Calculated properties

- gas-phase reaction ZrI4 + H2S → ZrI3(SH) + HI: ωB97M-V//PBE0-D3(BJ) (remark: not checked against measurements; the barrier from the reactants' complex may be much higher) enthalpy of activation at 298 K (one step, relative to separated reactants) 66.5 kJ mol⁻¹, ΔG‡ (298 K, 1 bar), one step, relative to separated reactants 105 kJ mol⁻¹, ΔG‡ (500 K, 1 bar), one step, relative to separated reactants 133 kJ mol⁻¹, ΔG‡ (700 K, 1 bar), one step, relative to separated reactants 159 kJ mol⁻¹
- gas-phase reaction TiCp(NMe2)3 → TiCpH(NMe2)2 + MeN=CH2: ωB97M-V//PBE0-D3(BJ) (remark: not checked against measurements) single-step enthalpy barrier at 298 K 206.8 kJ mol⁻¹, single-step Gibbs free energy barrier at 298 K and 1 bar 215 kJ mol⁻¹, single-step Gibbs free energy barrier at 500 K and 1 bar 219 kJ mol⁻¹, single-step Gibbs free energy barrier at 700 K and 1 bar 223 kJ mol⁻¹
- gas-phase reaction Ir(acac)(cod) → Ir(CH3)(cod) + CH3C(O)CHCO, acac: acetylacetonate, cod: 1,5-cyclooctadiene: RPBE//PBE0-D3(BJ) (remark: the same calculation in ωB97M-V missed its lab check on main-group barriers; the saddle lies below the separated products; a bond opens before this saddle, over an unknown barrier) single-step activation enthalpy at 298 K 164.8 kJ mol⁻¹
- gas-phase reaction NbH(NMe2)4 → Nb(NMe2)3 + HNMe2: r2SCAN-D4//PBE0-D3(BJ) (remark: not checked against measurements; the saddle lies below the separated products; the products need a change of spin) single-step enthalpy barrier at 298 K 150.4 kJ mol⁻¹
- the gas-phase reaction Ru(EtCp)(dmpd) + HF → Ru(EtCp)F + Hdmpd, dmpd: 2,4-dimethylpentadienyl: r2SCAN-D4//PBE0-D3(BJ) (remark: not checked against measurements; the saddle lies below the separated products; the barrier from the reactants' complex may be much higher) enthalpy of activation at 298 K (one step, relative to separated reactants) 42.4 kJ mol⁻¹
- gas-phase reaction WBr6 + H2 → WHBr5 + HBr: r2SCAN-D4//ωB97M-V (remark: not checked against measurements) enthalpy of activation at 298 K (one step, relative to separated reactants) 104.9 kJ mol⁻¹
- gas-phase reaction WF6 + Si(OSiH3)3 → WF5 + SiF(OSiH3)3, second reactant: a molecular model of an E′ centre, which is a threefold Si with an unpaired electron; surface modeled: silica: r2SCAN-D4//ωB97X-D3(BJ) (remark: not checked against measurements; strong spin-orbit coupling is left out) ΔH‡ (298 K, doublet path, vs. separated reactants) -20.1 kJ mol⁻¹
- gas-phase reaction CH3CH2I → C2H4 + HI: CCSD(T)//PBE0-D3(BJ) (remark: the same calculation in ωB97M-V missed its lab check on main-group barriers) single-step activation enthalpy at 298 K 228.6 kJ mol⁻¹
- the gas-phase reaction CH3CH2OH + cyclo[OSiH2OSiH2OSiH2] → CH3CH2OSiH2OSiH2OSiH2OH, second reactant: a molecular model of a siloxane ring of three Si; surface modeled: silica: PBE0-D3(BJ)//ωB97X-D3(BJ) (remark: not checked against measurements) Δ‡H at 298 K (singlet PES, referenced to separated reactants) 74.7 kJ mol⁻¹
- the gas-phase abstraction Mo(PhEt)2 + OH → Mo(cyclo[C(CHCH3)CHCHCHCHCH])(PhEt) + H2O, PhEt: ethylbenzene: r2SCAN-D4//ωB97X-D3(BJ) (remark: the same calculation in ωB97M-V missed its lab check on activation energies) ΔH‡ (298 K, doublet path, vs. separated reactants) -115.2 kJ mol⁻¹
- gas-phase oxidative addition MoCp2 + CH3OH → MoH(CH3O)Cp2: PW6B95-D3(BJ)//ωB97X-D3(BJ) (remark: the same calculation in ωB97M-V missed its lab check on activation energies) Δ‡H at 298 K (singlet PES, referenced to separated reactants) 39.5 kJ mol⁻¹
- vapor-phase oxidative addition (OA) step Mo(CO)₅ + CH₄ → MoH(CH₃)(CO)₅: CCSD(T)//ωB97X-D3(BJ) (remark: the same calculation in ωB97M-V missed its lab check on activation energies; its basis overbinds saddles with such heavy atoms, so the barrier is probably too low) Δ‡H at 298 K (singlet PES, referenced to separated reactants) 90.0 kJ mol⁻¹
- bimolecular gas-phase exchange TaCl₅ + SiH₂Cl₂ → TaHCl₄ + SiHCl₃: PBE0-D3(BJ)//ωB97X-D3(BJ) (remark: not checked against measurements) Δ‡H at 298 K (singlet PES, referenced to separated reactants) 57.3 kJ mol⁻¹
- gas-phase reaction Cu(OEt) → CuH + MeCHO: PBE0-D3(BJ) (remark: not checked against measurements) single-step enthalpy barrier at 298 K 99.4 kJ mol⁻¹, single-step entropy of the transition state relative to the reactants at 298 K and 1 bar -7 J/(mol K)
- the gas-phase protolysis SiCl4 + H2O2 → SiCl3OOH + HCl: r2SCAN-D4//ωB97X-D3(BJ) (remark: the same calculation in ωB97M-V missed its lab check on activation energies) Δ‡H at 298 K (singlet PES, referenced to separated reactants) 82.0 kJ mol⁻¹
- gas-phase reaction B(OiPr)3 + H2O → B(OH)(OiPr)2 + iPrOH: ωB97M-V//PBE0-D3(BJ) (remark: not checked against measurements; the barrier from the reactants' complex may be much higher) enthalpy of activation at 298 K (one step, relative to separated reactants) 89.1 kJ mol⁻¹, ΔG‡ (298 K, 1 bar), one step, relative to separated reactants 135 kJ mol⁻¹, ΔG‡ (500 K, 1 bar), one step, relative to separated reactants 166 kJ mol⁻¹, ΔG‡ (700 K, 1 bar), one step, relative to separated reactants 197 kJ mol⁻¹
- gas-phase reaction MoCl5 + Si(OH)(CH3)(OSiH3)2 → Mo(OSi(CH3)(OSiH3)2)Cl4 + HCl, second reactant: a molecular model of a silanol beside a methyl; surface modeled: a low-k organosilicate: PBE0-D3(BJ)//ωB97X-D3(BJ) (remark: not checked against measurements) ΔH‡ (298 K, doublet path, vs. separated reactants) -16.3 kJ mol⁻¹
- gas-phase reaction TaCl4(NEtMe) → TaCl4(NHMe) + C2H4: r2SCAN-D4//PBE0-D3(BJ) (remark: not checked against measurements) single-step enthalpy barrier at 298 K 257.1 kJ mol⁻¹
- gas-phase reaction Te(SiMe3)2 + NH3 → Te(SiMe3)(NH2) + SiHMe3: ωB97M-V//PBE0-D3(BJ) (remark: not checked against measurements; the barrier from the reactants' complex may be much higher) enthalpy of activation at 298 K (one step, relative to separated reactants) 319.2 kJ mol⁻¹, ΔG‡ (298 K, 1 bar), one step, relative to separated reactants 357 kJ mol⁻¹, ΔG‡ (500 K, 1 bar), one step, relative to separated reactants 385 kJ mol⁻¹, ΔG‡ (700 K, 1 bar), one step, relative to separated reactants 413 kJ mol⁻¹
- the gas-phase oxidative addition RhCl(PF3)2 + H2O → RhH(OH)Cl(PF3)2: ωB97M-V//ωB97X-D3(BJ) (remark: this method missed its lab check on activation energies) Δ‡H at 298 K (singlet PES, referenced to separated reactants) 71.1 kJ mol⁻¹
- gas-phase reaction HfI4 + Si(NH2)4 → Hf(NH2)I3 + SiI(NH2)3, second reactant: a molecular model of an amino group; surface modeled: silicon nitride: PW6B95-D3(BJ)//ωB97X-D3(BJ) (remark: not checked against measurements; the saddle lies below the separated products; another of the model's groups binds in the highest saddle, which may lie too low) Δ‡H at 298 K (singlet PES, referenced to separated reactants) -51.9 kJ mol⁻¹
- gas-phase reaction SiMe2Cl2 + NH3 → SiMeCl2(NH2) + CH4: r2SCAN-D4//PBE0-D3(BJ) (remark: not checked against measurements; the barrier from the reactants' complex may be much higher) enthalpy of activation at 298 K (one step, relative to separated reactants) 185.8 kJ mol⁻¹
- the gas-phase reaction Zr(OiPr)4 → Zr(OH)(OiPr)3 + propene: ωB97M(2)//PBE0-D3(BJ) (remark: not checked against measurements) single-step enthalpy barrier at 298 K 268.2 kJ mol⁻¹
- homogeneous gas reaction GaF₃ + CH₃ → GaF₂ + CH₃F (abstraction route): PBE0-D3(BJ)//ωB97X-D3(BJ) (remark: the same calculation in ωB97M-V missed its lab check on activation energies) ΔH‡ (298 K, doublet path, vs. separated reactants) 93.4 kJ mol⁻¹
- the gas-phase reaction BMe2(nPr) → BHMe2 + propene: PBE0-D3(BJ)//ωB97M-V (remark: the same calculation in ωB97M-V missed its lab check; the saddle lies below the separated products) single-step enthalpy barrier at 298 K 124.9 kJ mol⁻¹
- gas-phase reaction MoO2(NMe2)2 → MoO2H(NMe2) + MeN=CH2: r2SCAN-D4//PBE0-D3(BJ) (remark: not checked against measurements) single-step enthalpy barrier at 298 K 190.7 kJ mol⁻¹
- gas-phase reaction AlMe2(NHEt) → AlHMe2 + HN=CHMe: PBE0-D3(BJ) (remark: not checked against measurements; the saddle lies below the separated products) single-step enthalpy barrier at 298 K 138.8 kJ mol⁻¹, single-step entropy of the transition state relative to the reactants at 298 K and 1 bar -18 J/(mol K)
- bimolecular abstraction CuCl + SiCl₃ → Cu + SiCl₄ in the gas phase: ωB97M-V//ωB97X-D3(BJ) (remark: this method missed its lab check on activation energies) ΔH‡ (298 K, doublet path, vs. separated reactants) -60.0 kJ mol⁻¹
- the gas-phase reaction SnH3(OtBu) → SnH2 + tBuOH: CCSD(T)//PBE0-D3(BJ) (remark: not checked against measurements) single-step enthalpy barrier at 298 K 190.8 kJ mol⁻¹
- gas-phase reaction GeMe3(NEtMe) → GeMe3(NHMe) + C2H4: CCSD(T)//PBE0-D3(BJ) (remark: not checked against measurements) single-step enthalpy barrier at 298 K 257.5 kJ mol⁻¹
- gas-phase reaction Ga(iPr)3 + H2O → Ga(iPr)2(OH) + C3H8: ωB97M-V//PBE0-D3(BJ) (remark: not checked against measurements; the barrier from the reactants' complex may be much higher) enthalpy of activation at 298 K (one step, relative to separated reactants) 38.7 kJ mol⁻¹, ΔG‡ (298 K, 1 bar), one step, relative to separated reactants 85 kJ mol⁻¹, ΔG‡ (500 K, 1 bar), one step, relative to separated reactants 116 kJ mol⁻¹, ΔG‡ (700 K, 1 bar), one step, relative to separated reactants 146 kJ mol⁻¹
- addition channel of the gas-phase WO₂Cl₂ + SiH₄ reaction leading to WO(SiH₃)(OH)Cl₂: CCSD(T)//ωB97X-D3(BJ) (remark: not checked against measurements; its basis overbinds saddles with such heavy atoms, so the barrier is probably too low) Δ‡H at 298 K (singlet PES, referenced to separated reactants) 164.2 kJ mol⁻¹